Simulation summary

| crystal | space group | system | method | remark | result |
|---|---|---|---|---|---|
| cobalt silicide CoSi2 | Fm-3m | Si lattice sites left vacant at random, 5.8 defects per 100 lattice sites, i.e. 9% of the Si sublattice | LDA on PBEsol geometries | - | density of states at the Fermi level 0.39 states/(eV atom) |
| surface reaction Ni(CH2CHCH2)2_ads → Ni(CH2CHCH2)(CH2CHCH)_ads + H_ads on NiAl(110), Al/Ni termination | - | - | harmonic transition-state theory on RPBE//rev-vdW-DF2 | - | log10 of the backward rate constant in s⁻¹ (300 °C, per site at unit coverages) 2.5; log10 of the reaction probability per collision from the gas (300 °C) -15.4 |
| an O vacancy in a stack of monoclinic HfO2(010) between Mo(110) electrodes with 5.6 more O per nm² | - | 4.5 Å from the electrode's outer plane at interface 1, in the monoclinic HfO2, at a site bonded to 3 Hf, 9.4×10¹³ per cm² | DFT-r2SCAN | one site in one model; another charge is nearly as low | charge state at the electrode's Fermi level 2 e; number of Bader electrons that the electrode gains from the defect 0.93; shortest distance across the vacancy, Hf-Hf 3.65 Å |
| tmeda adsorbed on Co/Si-terminated CoSi(100) | - | tmeda: tetramethylethylenediamine | detailed balance with unit sticking on r2SCAN+rVV10//rev-vdW-DF2 | the same calculation in rev-vdW-DF2 missed its lab check on binding energies; the slab's lower magnetic state isn't used | log10 of the desorption rate constant in s⁻¹ (200 °C) -3.5; log10 of the desorption rate constant in s⁻¹ (300 °C) 0.5; log10 of the desorption rate constant in s⁻¹ (400 °C) 3.3 |
| electron-impact polar dissociation of Bi(OH) gas to OH⁻ + Bi⁺ | - | - | B2GP-PLYP-D3(BJ)//ωB97X-D3(BJ) | not checked against measurements; an atom's spin-orbit lowering may be too small | thermochemical threshold energy at 0 K 8.24 eV |
| isolated system of one neutral iron atom and one neutral ruthenium atom | - | lowest state found, E(AB) − E(A) − E(B) | scalar-relativistic CCSD(T) | not checked against measurements | interaction energy (1.5 Å apart) 4.886 eV |
| an isolated pair of neutral V and Pd atoms | - | lowest electronic state found, head-on collision, by centre-of-mass energy | scalar-relativistic CCSD(T) | not checked against measurements | distance of closest approach (at 10 eV) 1.453 Å; distance of closest approach (at 30 eV) 1.262 Å; distance of closest approach (at 100 eV) 1.026 Å; distance of closest approach (at 300 eV) 0.808 Å; distance of closest approach (at 1000 eV) 0.598 Å; distance of closest approach (at 3000 eV) 0.4143 Å |
| amorphous Ga-Zn-O with Ga:Zn = 1:2 | - | O atom (neighbours Ga at 1.86 Å (which has 4 O), Zn at 1.95 Å (4 O), Zn at 1.97 Å (4 O), Zn at 2.20 Å (4 O)), quenched sample no. 2, free of defects | HSE06 ΔSCF on r2SCAN geometries | not checked against measurements; a learned potential made the glass | core-level O 1s binding-energy shift (relative to its element's mean in the defect-free film) 0.39 eV |
| gaseous SnH3Cl | - | name: chlorotrihydridotin | ωB97M-V//ωB97X-D3(BJ) | not checked against measurements | vertical ionization energy 11.09 eV; adiabatic ionization energy 10.66 eV; adiabatic electron affinity 0.55 eV; anion vertical detachment energy 2.20 eV |
| H3PO4-induced splitting of Zr(OH)3-OZr(OH)3 (ZrO2 model cluster) at its Zr–O bond under aqueous conditions | - | microsolvated by 3 extra waters, 1 mol/L etchant, metal binds the entering ligand first | r2SCAN-D4/SMD//B3LYP-D4 | this method missed its lab check; the metal has fewer neighbors than in many solids, so may react far more easily than its film; the metal may hold too few waters; ωB97M-V's barriers on metals are below measured ones; forms with a further bridge, which can be much lower, were left out | Gibbs energy barrier at 25 °C (largest rise from the reactants or any minimum reached first) 61.9 kJ/mol; log10 of the Eyring rate per bond in s⁻¹ (25 °C, 1 mol/L of etchant) 2.0 |
| Si0.5Ge0.5(100)-(2×1), with one Cl on each dimer atom | - | etch step (*Ge)2(*GeCl)SiCl + HCl(g) → (*Ge)2SiCl2 + *GeHCl (HCl breaking the Si-Ge dimer bond), at the Si that starts bonded to Cl at 2.04, Ge at 2.38, Ge at 2.39 and Ge at 2.46 Å, whose 2.46 Å bond breaks, 1.22 nm² cell | HSE06-D3(BJ)//r2SCAN+rVV10 | not checked against measurements; one random arrangement of the alloy | adsorption energy before reaction (negative if bound) -0.18 eV; reaction energy (from the separated reactants to the product) -0.11 eV |
| bare monoclinic HfO2(001) | - | ordered monolayer of the carboxylic acid C13H26O2 (R-COOH → RCOO* + H*, R = dodecyl, H* on a surface anion), 3.79 molecules per nm², 1 per cell | r2SCAN+rVV10 on rev-vdW-DF2 geometries | not checked against measurements; includes a rearrangement of the surface | reaction energy per molecule (from the uncoated surface and the gas, negative if favourable) -3.64 eV |
| diamond cubic Si | - | substitutional sulfur dopant, total magnetic moment 0 μB for q = +2 and 1 μB for q = +1 | HISS | such values missed their lab check | relaxation energy (charge +2, from the geometry of charge +1) 0.03 eV; Huang Rhys factor (charge +2, from the geometry of charge +1) 0.78; effective phonon energy (charge +2, along the +2/+1 configuration coordinate) 38 meV; relaxation energy (charge +1, from the geometry of charge +2) 0.03 eV; Huang Rhys factor (charge +1, from the geometry of charge +2) 0.78; effective phonon energy (charge +1, along the +2/+1 configuration coordinate) 38 meV |
| heavily antimony-doped 3C-SiC (F-43m) with 0.926% carbon-site substitution (4.5×10²⁰ cm⁻³) | - | without spin-orbit coupling, periodic arrangement of neutral dopant atoms, undoped bulk r2SCAN cell dimensions | TASK on r2SCAN geometries | not checked against measurements | dopant scattering potential for electrons (rms matrix element times cell volume, between states 1.44 Å⁻¹ apart and 0.00 eV from the band edge) 160 eV Å³ |
| θ-Al2O3 | - | vacancy–silicon defect pair (V_O–Si_Al), ground-state configuration in each charge state | DFT-HSE06 | not checked against measurements | relaxation volume (charge +1, Fermi level at the valence band top) -3.2 Å³; relaxation volume (charge +1, Fermi level at the conduction band bottom) 4.0 Å³; slope of the formation energy with tensile biaxial strain in the (001) plane (charge +1, Fermi level at the valence band top) 68 meV/%; slope of the formation energy with tensile strain under uniaxial stress along [100] (charge +1, Fermi level at the valence band top) -54 meV/% |
| wurtzite GaN | - | fluorine–aluminum defect pair (F_i–Al_Ga), charge +1, atom: F with 1 N at 1.54 Å and 1 Al at 1.79 Å, part of the defect | DFT-r2SCAN | - | Bader charge of F (ground state) -0.61 e |